Simulation summary

Calculations on HfMoO4 in P21/c with SevenNet-0 (machine-learned potential) (remark: without LO-TO splitting) yield a maximum zone-center phonon frequency (no LO-TO splitting) of 691 cm-1.